DFT results

[SevenNet-l3i5 (machine-learned potential)] orthorhombic LaSbO₄ (Cmc2₁, #36) (remark: without LO-TO splitting): highest phonon wavenumber at q = 0 (without LO–TO splitting) = 707 cm-1
[SCAN] rhombohedral InGaAl₂Se₆ (R3, #146) (remark: doubtful: it includes the strain energy of another functional's geometry): E_form = -0.7 eV/atom